DFT results

rev-vdW-DF2 gives the Al(CH3)3 adsorbate on the Al termination of RuAl(100) with an existing CO adlayer (11.2 CO nm⁻²) (cell cross-section 1.07 nm^2) (remark: this method missed its lab check on clean surfaces; it may split as it lands; it binds differently on the clean surface) an adsorption energy difference from the bare surface (positive if weaker) of 1.19 eV.
optB88-vdW//rev-vdW-DF2 gives N2H4 adsorbed on the (0001) surface of Ru precovered with 1.3 chd per nm² (1.59 nm² cell, chd: 1,3-cyclohexadiene) (remark: the same calculation in rev-vdW-DF2 missed its lab check on clean surfaces; the search may have missed a lower arrangement of the layer; the clean surface's cell may differ in width) an adsorption energy difference from the bare surface (positive if weaker) of 0.35 eV.
RPBE//rev-vdW-DF2 predicts that Ni(CH2CHCH2)Cp adsorbed on Ni/Si-terminated NiSi(111) precovered with 7.8 Ni per nm² (cell cross-section 1.16 nm^2) (remark: the same calculation in rev-vdW-DF2 missed its lab check on clean surfaces; it binds differently on the clean surface) has an adsorption energy difference from the bare surface (positive if weaker) of -0.95 eV.
r²SCAN+rVV10//rev-vdW-DF2 gives HCOO(ads) on Ir(111) with an initial acetylacetonate coverage of 1.9 per nm² (1.61 nm² cell, acac: acetylacetonate) (remark: the same calculation in rev-vdW-DF2 missed its lab check on clean surfaces; the clean surface's cell may differ in width) an adsorption energy difference from the bare surface (positive if weaker) of -0.10 eV.